optB88-vdW//rev-vdW-DF2 gives the CH<sub>3</sub>C(O)<sub>2</sub>CHC(CH)O/Ir(100) adsorption system (remark: the same calculation in rev-vdW-DF2 missed its lab check) a ΔE<sub>form</sub> with CH<sub>4</sub>, H<sub>2</sub>O and H<sub>2</sub> gases as the energy reference of 4.73 eV.